DFT results

Crystal	System	Theory	Remark	Mean bond distance between the beryllium atom and its first neighbours [Å]	Be off-center displacement [Å]	Average first-shell distance around the replaced atom in the undoped lattice [Å]
Be-substituted AlP (F-43m, Al-site dopant fraction 6.25%, dopant concentration 1.5×10²¹ cm⁻³)	neutral dopants in a periodic supercell, lattice constants fixed at the undoped r2SCAN values, -43m site symmetry	r²SCAN	not checked against measurements	2.239	0.00	2.372